{"compound": "K₂MoAs₂O₉", "space_group": "P2₁/c", "method": "r2SCAN meta-GGA", "V/N [A^3/atom]": 15.9}